Compound; Space group; System; observed; Functional; Calculated band gap Eg [eV]
ZrMoN2; P-6m2, hexagonal; (10-10) in-plane biaxial strain of +2%, no out-of-plane cell relaxation; -; PBE; 0.0
Mo4FeCoB4; P4/m, tetragonal; -; -; PW91; 0.0
δ′-NbN; P63/mmc, hexagonal; (0001) in-plane biaxial strain of -1%; unstrained NbN (phase not stated): band gap 0 eV (a metal, no gap); PBEsol; 0.0
ZrNiAl; P-62m; -1% biaxial strain in the (11-20) plane; -; PBE; 0.0